Calculated properties

According to DFT-PBEsol, the (10-10) surface of CoMoAs2 in P63/mmc (14.8 Å film) has a work function Φ of 4.8 eV.
According to DFT (r2SCAN), CrTiSiN in R3m has a cell volume per atom of 12 Å³ per atom.